Calculated properties

Calculations on BaY2SiO3N2 (space group No. 69) with PBEsol, at the ground state's structure yield a Ce(III) 5d level depth below EC (est.) of 0.51 eV.
Calculations on NaLiCaI4 (space group No. 62) with r2SCAN+U, at the ground state's structure yield a Ce(III) 5d level depth below EC (est.) of 2.15 eV.